DFT results

[BEEF-vdW] C14H12N2S4 (P-1): calculated smallest direct gap = 0.683 eV